Relaxed structures from a DFT study of interstitial H near the interface of SiO2 on Si(110)

They can include metastable forms and reference structures, such as a clean host or a free molecule. Learned potentials proposed many of the starting structures, and made any amorphous part.

A periodic cell (H7O73Si152, charge -1), relaxed in r2SCAN:
232
Lattice="10.8886 0 0 0 11.5491 0 -0.1241 0.8352 31.0585" pbc="T T T"
Si 1.522 4.112 0.535
Si 1.495 0.32 0.62
Si 7.926 2.165 0.632
Si 7.964 6.087 0.632
Si 2.872 6.058 0.682
Si 1.438 7.904 0.683
Si 2.724 9.876 0.711
Si 6.63 0.212 0.839
Si 2.901 2.207 0.765
Si 6.672 4.141 0.849
Si 8.07 9.927 0.815
Si 6.688 8.038 0.861
Si 9.505 2.21 2.434
Si 0.033 4.125 2.434
Si 9.52 6.047 2.441
Si 0.014 0.306 2.5
Si -0.005 7.965 2.556
Si 9.544 9.915 2.624
Si 4.073 6.047 2.699
Si 3.994 9.89 2.697
Si 5.346 0.257 2.766
Si 4.048 2.214 2.787
Si 5.401 4.125 2.784
Si 5.384 7.999 2.777
Si 8.192 6.047 4.45
Si 1.295 0.29 4.513
Si 8.187 2.205 4.453
Si 1.287 4.135 4.478
Si 1.299 7.971 4.536
Si 6.819 0.28 4.578
Si 2.638 2.215 4.621
Si 6.836 4.128 4.601
Si 2.656 6.051 4.559
Si 6.832 7.976 4.599
Si 2.638 9.904 4.584
Si 8.182 9.907 4.56
Si 9.5 2.206 6.422
Si 10.851 4.137 6.428
Si 9.494 6.059 6.422
Si 5.428 0.287 6.482
Si 10.854 0.283 6.46
Si 4.059 2.213 6.496
Si 5.436 4.131 6.496
Si 4.06 6.052 6.464
Si 5.429 7.978 6.494
Si 10.857 7.975 6.477
Si 4.059 9.907 6.473
Si 9.506 9.904 6.495
Si 1.345 0.285 8.381
Si 6.777 0.286 8.407
Si 2.7 2.214 8.409
Si 8.139 2.212 8.36
Si 1.338 4.139 8.359
Si 6.778 4.138 8.421
Si 2.71 6.057 8.392
Si 8.139 6.065 8.355
Si 1.348 7.979 8.393
Si 6.77 7.981 8.426
Si 2.709 9.908 8.407
Si 8.132 9.906 8.405
Si -0.023 0.283 10.305
Si 5.416 0.289 10.326
Si 4.055 2.216 10.33
Si 9.515 2.218 10.278
Si -0.022 4.148 10.286
Si 5.419 4.138 10.347
Si 4.058 6.062 10.326
Si 9.501 6.068 10.268
Si -0.012 7.981 10.319
Si 4.06 9.91 10.344
Si 9.514 9.902 10.314
Si 5.422 7.985 10.36
Si 2.675 2.218 12.234
Si 8.157 2.222 12.201
Si 1.315 4.147 12.232
Si 2.688 6.069 12.242
Si 8.181 6.063 12.213
Si 8.156 9.904 12.234
Si 1.329 11.83 12.242
Si 6.813 11.835 12.218
Si 6.799 4.153 12.251
Si 1.323 7.997 12.271
Si 6.8 7.981 12.273
Si 2.695 9.916 12.268
Si 4.088 2.199 14.108
Si 9.534 2.221 14.103
Si 5.449 11.852 14.125
Si 5.417 4.135 14.166
Si -0.026 4.159 14.179
Si 4.081 6.084 14.15
Si 9.489 6.078 14.214
Si -0.025 7.983 14.22
Si 5.414 8.015 14.199
Si 4.068 9.946 14.198
Si 9.502 9.902 14.169
Si -0.027 11.831 14.174
Si 2.775 2.163 16.034
Si 8.205 2.224 16.03
Si 1.459 4.105 16.016
Si 2.704 6.077 16.039
Si 7.99 6.075 16.023
Si 6.751 4.099 16.11
Si 1.339 8.012 16.147
Si 2.724 9.928 16.142
Si 8.078 9.923 16.053
Si 1.338 11.855 16.102
Si 6.784 11.873 16.059
Si 6.671 8.021 16.194
Si 10.015 6.101 17.079
Si 9.616 2.382 17.928
Si 0.168 4.226 17.923
Si 9.429 10.012 17.946
Si 4.067 2.145 17.998
Si 4.015 5.978 17.976
Si 10.76 8.072 17.982
Si 5.45 11.797 18.005
Si -0.052 11.877 18.033
Si 5.391 4.063 18.053
Si 5.27 7.938 18.151
Si 3.987 9.979 18.167
O 8.553 2.78 19.133
H 3.141 2.138 19.172
O 8.389 5.515 19.337
O 3.058 5.961 19.321
O 8.533 10.108 19.347
O 6.429 11.738 19.339
O 0.943 4.36 19.391
H 7.745 6.236 19.368
O 0.838 11.659 19.413
O 6.248 4.005 19.483
O 3.08 10.275 19.533
O 6.148 7.63 19.573
Si 7.834 4.056 19.803
Si 1.88 5.374 20.245
Si 7.428 10.859 20.245
Si 0.253 7.953 20.276
Si 1.731 10.682 20.348
O 1.035 6.626 20.82
O 0.989 9.315 20.786
H 9.802 7.936 20.9
Si 6.116 8.177 21.096
O 6.651 9.701 21.082
O 8.073 11.887 21.319
O 8.203 3.919 21.359
O 2.513 4.578 21.497
O 1.968 11.476 21.732
O 4.632 8.194 21.765
O 6.984 7.182 22.061
O 3.071 2.133 22.375
O 4.957 3.977 22.413
Si 3.351 3.716 22.543
Si 7.689 0.808 22.815
Si 8.704 4.516 22.755
O 9.155 6.082 22.754
Si 2.089 0.983 22.939
O 6.565 1.96 22.863
Si 8.108 7.222 23.245
O 9.979 3.693 23.28
Si 6.07 3.379 23.441
Si 4.456 8.311 23.373
O 8.44 8.814 23.421
O 0.705 1.653 23.454
O 9.018 1.26 23.591
O 7.038 11.112 23.583
O 7.371 4.32 23.681
O 3.232 9.274 23.752
Si 10.212 2.258 23.994
O 4.114 6.844 23.992
O 5.843 8.87 24.014
O 2.921 4.065 24.079
Si 7.253 9.653 24.186
O 2.715 11.777 24.238
H 0.409 9.195 24.489
O 0.805 10.064 24.578
Si 2.403 10.264 24.732
O 7.842 6.812 24.814
O 5.317 3.251 24.88
Si 3.871 3.798 25.371
Si 3.606 6.696 25.529
O 10.131 2.504 25.603
O 2.003 6.967 25.621
O 7.618 9.848 25.751
O 10.289 7.151 25.913
O 9.089 4.869 26.134
O 3.991 5.237 26.118
Si 8.813 6.461 26.067
H 6.779 12.218 26.247
O 3.217 2.687 26.325
O 2.857 10.018 26.274
O 4.372 7.847 26.354
Si 0.81 7.021 26.709
Si 9.465 3.423 26.757
Si 6.804 10.847 26.755
O 5.311 10.291 26.901
Si 4.079 9.284 27.041
O 8.12 2.792 27.412
O 8.122 7.028 27.41
O 1.353 1.29 27.591
O 0.893 5.72 27.638
O 1.025 8.272 27.696
Si 2.628 2.263 27.753
O 10.466 3.573 28.025
O 7.475 10.809 28.226
O 9.849 11.995 28.349
O 2.163 3.604 28.54
O 9.691 9.391 28.502
O 3.729 1.463 28.634
Si 0.79 4.455 28.618
O 3.876 8.923 28.608
O 7.356 4.95 28.698
O 5.913 2.832 28.845
Si 7.435 3.352 28.772
Si 7.403 6.549 28.771
O 5.897 7.146 28.848
Si 0.524 12.1 28.761
Si 0.366 9.155 28.86
O 1.109 10.595 28.92
Si 8.926 10.767 28.888
Si 4.758 8.008 29.622
Si 4.798 2.044 29.699
O 8.288 2.915 30.09
O 8.284 6.983 30.073
O 0.648 1.311 30.186
O 0.553 4.898 30.154
O 0.482 8.492 30.324
O 3.748 7.018 30.415
O 5.533 0.884 30.548
O 8.844 10.858 30.491
O 5.521 9.002 30.638
H 3.533 10.711 30.62
O 4.005 3.027 30.707
H 5.589 5.035 30.774

A periodic cell (H7O73Si152, net moment 1 μB), relaxed in r2SCAN:
232
Lattice="10.8886 0 0 0 11.5491 0 -0.1241 0.8352 31.0585" pbc="T T T"
Si 1.53 4.094 0.536
Si 1.509 0.313 0.609
Si 7.934 2.155 0.624
Si 7.971 6.079 0.634
Si 2.874 6.043 0.682
Si 1.446 7.895 0.668
Si 2.734 9.866 0.699
Si 6.636 0.206 0.83
Si 2.913 2.197 0.765
Si 6.682 4.131 0.843
Si 8.079 9.925 0.806
Si 6.7 8.032 0.86
Si 9.512 2.197 2.428
Si 0.038 4.112 2.434
Si 9.529 6.037 2.446
Si 0.023 0.295 2.489
Si 0.004 7.956 2.546
Si 9.552 9.907 2.619
Si 4.08 6.038 2.697
Si 4.003 9.88 2.687
Si 5.355 0.246 2.76
Si 4.061 2.204 2.786
Si 5.41 4.117 2.777
Si 5.393 7.991 2.774
Si 8.194 2.193 4.444
Si 1.304 0.28 4.501
Si 1.297 4.124 4.472
Si 8.198 6.039 4.455
Si 1.307 7.962 4.526
Si 6.827 0.268 4.572
Si 2.646 2.204 4.615
Si 6.845 4.118 4.591
Si 2.662 6.041 4.554
Si 6.839 7.968 4.596
Si 2.646 9.894 4.573
Si 8.191 9.898 4.554
Si -0.023 0.273 6.449
Si 9.508 2.194 6.412
Si 10.859 4.124 6.424
Si 9.505 6.048 6.428
Si 5.433 0.275 6.474
Si 4.066 2.202 6.49
Si 5.441 4.122 6.481
Si 4.067 6.041 6.454
Si -0.025 7.966 6.466
Si 5.435 7.967 6.486
Si 4.065 9.896 6.463
Si 9.516 9.896 6.488
Si 8.143 2.198 8.344
Si 1.355 0.272 8.371
Si 6.782 0.272 8.398
Si 2.711 2.2 8.406
Si 1.346 4.123 8.354
Si 6.785 4.123 8.402
Si 2.715 6.044 8.38
Si 8.142 6.05 8.362
Si 1.355 7.969 8.382
Si 6.779 7.971 8.415
Si 2.717 9.895 8.396
Si 8.141 9.896 8.398
Si 4.065 2.198 10.33
Si 9.512 2.196 10.264
Si -0.019 4.127 10.279
Si 5.428 4.123 10.322
Si 4.069 6.048 10.308
Si 9.51 6.053 10.287
Si -0.008 7.972 10.309
Si 5.43 7.973 10.345
Si 4.066 9.895 10.332
Si 9.518 9.893 10.308
Si -0.017 11.822 10.291
Si 5.425 11.82 10.321
Si 2.689 2.197 12.239
Si 8.155 2.192 12.19
Si 1.337 4.129 12.211
Si 6.804 4.125 12.227
Si 2.704 6.05 12.221
Si 8.162 6.053 12.227
Si 1.342 7.975 12.249
Si 8.171 9.894 12.238
Si 1.332 11.819 12.227
Si 6.801 11.809 12.228
Si 6.797 7.982 12.271
Si 2.695 9.905 12.254
Si 4.084 2.185 14.133
Si 9.531 2.189 14.093
Si -0.014 4.116 14.14
Si 5.427 4.113 14.132
Si 4.095 6.063 14.118
Si 5.435 11.822 14.144
Si 9.515 6.054 14.159
Si -0.009 7.972 14.187
Si 5.402 8.01 14.182
Si 4.038 9.917 14.196
Si 9.509 9.887 14.181
Si -0.011 11.815 14.165
Si 8.216 2.197 16.018
Si 1.455 4.101 15.983
Si 6.797 4.098 16.035
Si 2.734 6.042 16.015
Si 8.044 6.077 15.993
Si 2.802 2.173 16.088
Si 1.344 7.954 16.127
Si 8.091 9.889 16.071
Si 6.798 11.846 16.057
Si 1.357 11.851 16.095
Si 6.662 8.003 16.165
Si 2.688 9.9 16.154
Si 9.633 2.276 17.919
Si 0.15 4.155 17.88
Si 4.166 2.196 18.036
Si 5.51 4.127 18.001
Si 4.035 5.966 17.957
Si 10.777 7.965 17.985
Si 9.464 9.953 17.96
Si -0.011 11.812 18.018
Si 5.477 11.792 18.004
Si 9.004 6.462 18.056
Si 5.236 7.946 18.148
Si 3.983 9.99 18.15
H 8.022 7.382 18.687
O 9.006 5.194 19.129
H 3.259 2.21 19.225
O 8.585 2.567 19.17
O 6.517 4.218 19.319
O 0.951 4.359 19.309
O 3.096 5.894 19.305
O 6.457 11.674 19.323
O 8.597 10.096 19.366
O 0.865 11.624 19.404
O 3.125 10.297 19.539
O 5.948 7.658 19.624
Si 8.069 4.003 19.714
Si 1.897 5.327 20.213
Si 0.311 7.931 20.282
Si 7.465 10.828 20.254
Si 1.769 10.674 20.361
O 1.069 6.583 20.799
O 1.06 9.282 20.772
H 9.853 7.931 20.885
Si 6.054 8.192 21.136
O 6.686 9.679 21.088
O 8.31 4.015 21.286
O 8.098 11.872 21.312
O 2.481 4.491 21.454
O 1.964 11.467 21.744
O 4.585 8.285 21.821
O 6.916 7.19 22.1
O 4.946 3.98 22.349
O 3.103 2.097 22.391
Si 3.351 3.688 22.525
Si 8.73 4.574 22.725
O 9.146 6.148 22.745
Si 7.698 0.829 22.795
O 6.585 1.994 22.78
Si 2.083 0.978 22.955
O 9.987 3.743 23.281
Si 8.064 7.248 23.262
O 0.703 1.688 23.42
Si 6.075 3.402 23.375
Si 4.421 8.358 23.43
O 8.391 8.839 23.436
O 9.019 1.306 23.565
O 7.366 4.356 23.592
O 7.029 11.157 23.583
O 3.169 9.277 23.821
Si 10.215 2.296 23.978
O 4.117 6.868 24.011
O 2.932 4.067 24.053
O 5.802 8.937 24.064
Si 7.226 9.701 24.205
O 2.672 11.783 24.271
H 0.332 9.242 24.698
O 0.758 10.101 24.67
O 5.334 3.266 24.82
O 7.823 6.816 24.826
Si 2.359 10.281 24.8
Si 3.891 3.799 25.343
Si 3.6 6.693 25.541
O 10.139 2.519 25.588
O 1.994 6.941 25.628
O 7.609 9.906 25.763
O 10.283 7.157 25.908
O 9.084 4.873 26.131
O 4.003 5.229 26.104
Si 8.808 6.466 26.069
O 3.251 2.68 26.3
O 2.851 10.044 26.331
H 6.7 12.244 26.285
O 4.344 7.846 26.382
Si 9.469 3.427 26.75
Si 0.8 7.019 26.712
Si 6.782 10.873 26.787
O 5.313 10.266 26.965
Si 4.064 9.28 27.081
O 8.126 2.79 27.405
O 8.129 7.033 27.418
O 1.372 1.292 27.574
Si 2.647 2.267 27.728
O 0.867 5.735 27.662
O 1.02 8.284 27.68
O 10.473 3.566 28.017
O 7.482 10.849 28.244
O 9.866 12.01 28.348
O 2.176 3.614 28.505
O 9.693 9.406 28.499
O 3.74 1.47 28.621
Si 0.794 4.448 28.613
O 3.855 8.9 28.644
O 7.377 4.947 28.706
Si 0.543 12.107 28.748
O 5.925 2.834 28.848
Si 7.448 3.349 28.769
Si 7.414 6.547 28.777
O 5.906 7.139 28.858
Si 0.368 9.163 28.851
O 1.118 10.599 28.92
Si 8.939 10.787 28.888
Si 4.762 7.989 29.636
Si 4.806 2.045 29.691
O 8.301 2.905 30.087
O 8.296 6.981 30.08
O 0.676 1.32 30.174
O 0.562 4.866 30.158
O 0.488 8.489 30.313
O 3.768 6.984 30.432
O 5.533 0.882 30.546
O 8.867 10.87 30.496
H 3.549 10.702 30.614
O 4.01 3.026 30.703
O 5.521 8.988 30.651
H 5.597 5.025 30.77

A periodic cell (H7O73Si152, charge +1), relaxed in r2SCAN:
232
Lattice="10.8886 0 0 0 11.5491 0 -0.1241 0.8352 31.0585" pbc="T T T"
Si 1.536 4.098 0.535
Si 1.515 0.323 0.603
Si 7.934 2.166 0.622
Si 7.969 6.091 0.636
Si 2.876 6.048 0.676
Si 1.45 7.903 0.657
Si 2.735 9.874 0.696
Si 6.634 0.216 0.819
Si 2.918 2.204 0.766
Si 6.682 4.141 0.841
Si 8.08 9.937 0.794
Si 6.698 8.045 0.852
Si 9.509 2.204 2.427
Si 0.035 4.119 2.428
Si 9.528 6.045 2.444
Si 0.019 0.302 2.48
Si 0.003 7.964 2.537
Si 9.548 9.914 2.612
Si 4.078 6.047 2.695
Si 3.999 9.889 2.687
Si 5.355 0.252 2.754
Si 4.066 2.211 2.784
Si 5.409 4.126 2.777
Si 5.389 8.001 2.768
Si 8.188 2.2 4.442
Si 8.193 6.047 4.45
Si 1.298 0.287 4.496
Si 1.293 4.131 4.466
Si 1.302 7.969 4.521
Si 8.186 9.904 4.548
Si 6.823 0.274 4.569
Si 2.641 2.21 4.609
Si 6.841 4.126 4.595
Si 2.657 6.049 4.551
Si 6.833 7.975 4.593
Si 2.639 9.902 4.572
Si 10.856 0.28 6.445
Si 9.5 2.2 6.41
Si 10.85 4.13 6.416
Si 9.499 6.055 6.42
Si 5.425 0.28 6.47
Si 4.059 2.207 6.487
Si 5.433 4.127 6.486
Si 4.059 6.047 6.454
Si 5.425 7.974 6.483
Si 10.857 7.973 6.462
Si 4.056 9.902 6.463
Si 9.509 9.902 6.482
Si 8.133 2.203 8.343
Si 1.335 4.128 8.347
Si 8.13 6.056 8.349
Si 1.342 0.279 8.37
Si 6.772 0.278 8.396
Si 2.699 2.206 8.401
Si 6.776 4.128 8.412
Si 2.703 6.05 8.379
Si 1.344 7.974 8.382
Si 6.769 7.978 8.414
Si 2.703 9.901 8.396
Si 8.131 9.902 8.392
Si -0.028 0.277 10.295
Si 5.41 0.277 10.317
Si 4.051 2.203 10.327
Si 9.498 2.201 10.265
Si -0.034 4.131 10.27
Si 5.412 4.128 10.337
Si 4.056 6.054 10.308
Si 9.496 6.058 10.268
Si -0.022 7.977 10.31
Si 5.413 7.98 10.343
Si 4.051 9.901 10.334
Si 9.504 9.899 10.303
Si 2.674 2.203 12.235
Si 8.131 2.197 12.189
Si 1.324 4.136 12.2
Si 2.692 6.055 12.223
Si 8.134 6.06 12.192
Si 8.149 9.9 12.228
Si 1.323 11.821 12.234
Si 6.777 11.815 12.23
Si 6.78 4.129 12.256
Si 1.33 7.979 12.254
Si 6.775 7.989 12.272
Si 2.689 9.904 12.265
Si 4.056 2.186 14.14
Si 9.512 2.195 14.086
Si -0.038 4.127 14.12
Si 4.072 6.072 14.134
Si 9.493 6.064 14.103
Si 5.405 11.822 14.148
Si 5.398 4.116 14.183
Si -0.028 7.98 14.19
Si 5.402 8.001 14.208
Si 4.019 9.908 14.223
Si 9.49 9.894 14.162
Si -0.031 11.818 14.165
Si 8.203 2.186 16.017
Si 1.423 4.109 15.972
Si 2.689 6.067 16.019
Si 8.067 6.075 15.966
Si 8.077 9.906 16.048
Si 2.739 2.168 16.075
Si 6.808 4.1 16.09
Si 1.298 11.847 16.122
Si 6.771 11.849 16.058
Si 1.282 7.972 16.167
Si 6.692 7.999 16.19
Si 2.658 9.901 16.186
Si 9.469 5.952 17.791
Si 9.598 2.315 17.924
Si 0.129 4.191 17.872
Si 4.089 2.151 18.028
Si 5.357 4.114 17.961
Si 3.991 6.03 17.963
Si 10.674 7.956 18.029
Si 9.403 9.948 17.956
Si 5.464 11.789 18.012
Si -0.071 11.812 18.063
Si 5.29 7.953 18.169
Si 3.978 9.98 18.174
O 8.461 2.765 19.078
O 8.441 5.525 19.052
H 3.215 2.206 19.239
O 0.96 4.342 19.308
O 3.058 5.966 19.314
O 8.499 10.049 19.337
O 6.432 11.727 19.346
O 0.841 11.609 19.419
O 6.28 4.136 19.59
O 6.082 7.652 19.606
O 3.122 10.3 19.558
Si 7.999 4.149 19.735
Si 1.875 5.336 20.209
Si 0.27 7.924 20.319
Si 7.432 10.836 20.253
H 5.751 4.087 20.426
Si 1.758 10.665 20.372
O 1.011 6.555 20.819
O 1.06 9.265 20.772
H 9.832 7.956 20.96
Si 6.1 8.189 21.13
O 6.643 9.711 21.105
O 8.392 4.146 21.259
O 8.14 11.865 21.279
O 2.532 4.488 21.405
O 1.953 11.474 21.744
O 4.615 8.22 21.786
O 6.981 7.203 22.092
O 5.008 3.95 22.223
O 3.149 2.087 22.362
Si 3.387 3.677 22.477
O 6.677 2.034 22.702
Si 8.785 4.635 22.746
Si 7.758 0.833 22.765
O 9.21 6.198 22.795
Si 2.114 0.983 22.952
Si 6.125 3.408 23.328
O 10.011 3.751 23.266
Si 8.104 7.293 23.284
O 0.761 1.735 23.429
Si 4.436 8.353 23.395
O 8.407 8.887 23.438
O 9.086 1.298 23.524
O 7.383 4.402 23.544
O 7.044 11.199 23.562
O 3.181 9.277 23.763
Si 10.253 2.308 23.976
O 3.001 4.093 23.993
O 4.14 6.871 23.995
O 5.811 8.965 24.014
Si 7.224 9.74 24.195
O 2.716 11.779 24.251
O 0.783 10.122 24.623
O 5.355 3.264 24.741
O 7.837 6.852 24.836
H 0.326 9.288 24.75
Si 2.385 10.273 24.768
Si 3.924 3.804 25.308
Si 3.633 6.699 25.532
O 10.14 2.534 25.577
O 2.027 6.939 25.632
O 7.593 9.944 25.751
O 10.307 7.168 25.892
O 9.091 4.887 26.108
O 4.048 5.227 26.07
Si 8.829 6.486 26.075
H 6.677 0.723 26.284
O 3.274 2.683 26.25
O 2.872 10.018 26.292
O 4.39 7.851 26.36
Si 9.476 3.445 26.746
Si 0.822 7.036 26.707
Si 6.776 10.904 26.793
O 5.315 10.282 26.978
Si 4.081 9.275 27.072
O 8.135 2.808 27.4
O 8.157 7.05 27.424
O 1.39 1.31 27.548
Si 2.667 2.284 27.692
O 0.871 5.764 27.669
O 1.032 8.315 27.655
O 10.49 3.584 27.999
O 7.498 10.885 28.235
O 9.885 12.037 28.341
O 2.2 3.641 28.45
O 9.708 9.435 28.484
O 3.764 1.493 28.584
Si 0.814 4.461 28.6
O 3.855 8.883 28.626
O 7.399 4.963 28.698
Si 0.565 12.13 28.732
O 5.935 2.858 28.845
Si 7.46 3.364 28.769
Si 7.43 6.561 28.78
Si 0.382 9.187 28.836
O 5.919 7.146 28.851
O 1.138 10.62 28.9
Si 8.956 10.815 28.882
Si 4.767 7.987 29.631
Si 4.81 2.064 29.678
O 8.31 2.917 30.086
O 0.586 4.857 30.148
O 8.305 6.996 30.085
O 0.708 1.344 30.156
O 0.502 8.506 30.293
O 3.775 6.984 30.429
O 5.532 0.898 30.533
O 8.876 10.888 30.489
O 5.519 8.996 30.641
H 3.558 10.711 30.616
O 4 3.034 30.686
H 5.595 5.035 30.771

A periodic cell (H7O73Si152, charge +1), relaxed in r2SCAN:
232
Lattice="10.8886 0 0 0 11.5491 0 -0.1241 0.8352 31.0585" pbc="T T T"
Si 1.528 4.103 0.535
Si 1.501 0.321 0.61
Si 7.927 2.163 0.628
Si 7.96 6.087 0.643
Si 2.869 6.053 0.677
Si 1.438 7.903 0.675
Si 2.724 9.873 0.704
Si 6.633 0.212 0.837
Si 2.908 2.203 0.767
Si 6.672 4.137 0.848
Si 8.072 9.929 0.806
Si 6.687 8.041 0.856
Si 9.504 2.205 2.432
Si 0.03 4.121 2.433
Si 0.013 0.303 2.491
Si 9.519 6.045 2.452
Si -0.006 7.962 2.553
Si 9.544 9.913 2.62
Si 4.07 6.046 2.697
Si 3.991 9.889 2.693
Si 5.345 0.253 2.764
Si 4.051 2.211 2.79
Si 5.398 4.123 2.782
Si 5.38 7.999 2.774
Si 8.181 2.2 4.448
Si 1.291 0.286 4.505
Si 1.285 4.131 4.474
Si 8.184 6.046 4.457
Si 1.296 7.968 4.533
Si 6.815 0.275 4.577
Si 2.633 2.21 4.618
Si 6.833 4.125 4.598
Si 2.651 6.048 4.556
Si 6.826 7.975 4.597
Si 2.632 9.902 4.58
Si 8.178 9.904 4.554
Si 9.494 2.2 6.418
Si 10.843 4.13 6.425
Si 9.491 6.055 6.427
Si 5.418 0.281 6.478
Si 10.849 0.279 6.453
Si 4.052 2.208 6.494
Si 5.426 4.127 6.489
Si 4.053 6.047 6.459
Si 5.419 7.974 6.489
Si 10.849 7.973 6.471
Si 4.05 9.903 6.47
Si 9.501 9.902 6.489
Si 1.336 0.278 8.376
Si 6.765 0.279 8.404
Si 2.692 2.206 8.408
Si 8.127 2.203 8.351
Si 1.328 4.128 8.356
Si 6.769 4.128 8.412
Si 2.696 6.05 8.385
Si 8.123 6.056 8.357
Si 1.338 7.975 8.389
Si 6.762 7.978 8.419
Si 2.698 9.902 8.404
Si 8.123 9.902 8.398
Si 5.404 0.279 10.326
Si 4.044 2.204 10.333
Si 9.494 2.2 10.274
Si -0.04 4.132 10.28
Si 5.407 4.128 10.333
Si 4.049 6.053 10.315
Si 9.492 6.059 10.275
Si -0.029 7.979 10.316
Si 5.406 7.98 10.348
Si 4.046 9.902 10.343
Si 9.496 9.901 10.31
Si -0.033 11.825 10.301
Si 2.667 2.204 12.241
Si 8.13 2.198 12.2
Si 1.318 4.137 12.211
Si 6.775 4.129 12.248
Si 2.685 6.057 12.23
Si 8.128 6.06 12.199
Si 8.141 9.905 12.235
Si 1.318 11.82 12.239
Si 6.769 11.82 12.239
Si 1.324 7.981 12.258
Si 6.771 7.991 12.274
Si 2.686 9.905 12.275
Si 4.04 2.196 14.148
Si 9.509 2.194 14.104
Si -0.042 4.128 14.136
Si 4.065 6.071 14.14
Si 9.492 6.065 14.109
Si 5.394 4.117 14.164
Si -0.033 7.986 14.194
Si 5.398 7.998 14.207
Si 4.022 9.911 14.232
Si 9.484 9.898 14.169
Si -0.03 11.816 14.173
Si 5.396 11.833 14.157
Si 8.189 2.197 16.03
Si 1.415 4.138 15.995
Si 2.703 6.081 16.041
Si 8.042 6.05 15.96
Si 2.731 2.184 16.093
Si 6.758 4.087 16.085
Si 8.069 9.913 16.054
Si 1.311 11.851 16.122
Si 6.76 11.853 16.068
Si 1.296 7.982 16.158
Si 6.693 7.998 16.187
Si 2.679 9.903 16.207
Si 9.514 5.997 17.735
Si 9.609 2.331 17.925
Si 0.133 4.197 17.92
Si 4.079 2.162 18.037
Si 5.391 4.099 18.025
Si 4.001 5.996 17.988
Si 10.694 7.995 18.028
Si 9.399 9.976 17.959
Si 5.452 11.798 18.023
Si -0.057 11.826 18.059
Si 5.315 7.917 18.175
Si 4.004 9.96 18.209
O 8.543 2.832 19.113
O 8.368 5.649 19.116
H 3.192 2.18 19.239
O 0.955 4.352 19.348
O 3.051 5.965 19.33
H 7.69 6.351 19.298
O 6.448 11.748 19.338
O 8.516 10.071 19.354
O 0.86 11.609 19.408
O 6.279 4.156 19.455
O 6.24 7.572 19.573
O 3.12 10.259 19.578
Si 7.845 4.103 19.766
Si 1.886 5.341 20.251
Si 0.264 7.927 20.325
Si 7.426 10.849 20.257
Si 1.756 10.663 20.377
O 1.009 6.57 20.829
O 1.024 9.279 20.779
H 9.81 7.936 20.941
Si 6.158 8.148 21.112
O 6.619 9.694 21.057
O 8.33 4.227 21.254
O 8.103 11.868 21.308
O 2.512 4.52 21.474
O 1.955 11.471 21.742
O 4.669 8.12 21.752
O 7.081 7.191 22.052
O 3.108 2.101 22.37
O 4.97 3.972 22.36
Si 3.372 3.687 22.537
Si 7.721 0.816 22.806
O 6.662 2.03 22.777
Si 8.76 4.612 22.762
O 9.249 6.161 22.842
Si 2.104 0.977 22.956
O 9.969 3.674 23.22
Si 8.156 7.282 23.293
O 0.733 1.683 23.448
Si 6.101 3.412 23.394
Si 4.466 8.294 23.364
O 8.446 8.881 23.434
O 9.06 1.228 23.58
O 7.38 4.393 23.59
O 6.999 11.153 23.558
O 3.245 9.271 23.707
Si 10.226 2.262 23.984
O 4.127 6.834 23.992
O 5.856 8.876 23.977
O 2.956 4.049 24.065
Si 7.236 9.702 24.19
O 2.72 11.755 24.239
O 0.815 10.048 24.54
H 0.373 9.208 24.682
Si 2.41 10.234 24.719
O 5.361 3.259 24.832
O 7.854 6.862 24.843
Si 3.913 3.787 25.36
Si 3.635 6.687 25.538
O 10.128 2.532 25.58
O 2.034 6.961 25.642
O 7.593 9.91 25.747
O 10.313 7.162 25.913
O 9.09 4.884 26.114
O 4.029 5.224 26.105
Si 8.835 6.482 26.087
H 6.725 0.711 26.272
O 3.271 2.668 26.309
O 4.418 7.84 26.344
O 2.864 9.97 26.253
Si 0.831 7.028 26.722
Si 9.468 3.44 26.751
Si 6.78 10.889 26.776
O 5.3 10.301 26.925
Si 4.089 9.266 27.044
O 8.127 2.804 27.405
O 8.154 7.04 27.435
O 1.37 1.295 27.573
Si 2.651 2.261 27.736
O 0.898 5.736 27.657
O 1.031 8.291 27.693
O 10.479 3.58 28.008
O 7.478 10.845 28.231
O 9.861 12.015 28.346
O 2.183 3.612 28.505
O 9.694 9.412 28.494
O 3.74 1.463 28.631
Si 0.805 4.452 28.612
O 3.871 8.893 28.605
O 7.376 4.953 28.703
Si 0.538 12.114 28.749
O 5.923 2.836 28.848
Si 7.445 3.354 28.772
Si 7.421 6.551 28.787
O 5.914 7.145 28.858
Si 0.367 9.171 28.858
O 1.117 10.607 28.92
Si 8.934 10.79 28.885
Si 4.763 7.995 29.625
Si 4.805 2.047 29.697
O 8.297 2.912 30.091
O 8.298 6.982 30.093
O 0.669 1.329 30.174
O 0.566 4.872 30.154
O 0.477 8.501 30.321
O 3.758 7.003 30.422
O 8.853 10.873 30.491
O 5.534 0.885 30.551
O 5.513 8.999 30.642
H 3.543 10.705 30.621
O 4.009 3.028 30.708
H 5.586 5.035 30.777
